First-principles data

HfRb2I6 (P21/c)
functional: r2SCAN+rVV10
average electron effective mass: 1.69 m_0

ScMgAgI6 (R3)
functional: r2SCAN+rVV10
average electron effective mass: 2.21 m_0

NaNbO2 (P63/mmc)
functional: r2SCAN
average electron effective mass: 1.56 m_0

gamma-TeO2 (P212121)
functional: r2SCAN
average electron effective mass: 0.72 m_0

Bi2TlKS4 (P2/m)
functional: r2SCAN
average electron effective mass: 0.25 m_0

InScS2Cl2 (Pmmn)
functional: r2SCAN
average electron effective mass: 2.24 m_0

CdCN2 (R-3m)
functional: r2SCAN
average electron effective mass: 0.70 m_0

ordered Sn0.5Ge0.5Te (R3m)
functional: r2SCAN+rVV10
average electron effective mass: 0.20 m_0

AcZnSnH (P3m1)
functional: r2SCAN
average electron effective mass: 0.44 m_0

Li10Hf2MoN8 (P21/m)
functional: r2SCAN
average electron effective mass: 1.37 m_0

HfSeS (F-43m)
functional: r2SCAN+rVV10
average electron effective mass: 0.33 m_0

Ga2Mn2S5 (P-3m1)
functional: r2SCAN+rVV10
average electron effective mass: 0.27 m_0